- Ru in P6$_3$/mmc, cleavage through a sheet of Y on Ru sites in the (0001) plane, yttrium sheet concentration 3.95/nm², equivalent to 1 in every 4 primitive planar cells, neutral supercell, split at an interlayer distance of 2.13 Å: PBEsol on rescaled r2SCAN geometries (remark: the same calculation in r2SCAN missed its lab check) change in relaxed work of separation per Y atom (bulk-to-surface segregation energy, negative if embrittling) -2.85 eV, relative change in relaxed work of separation with respect to the pure crystal -29.7 %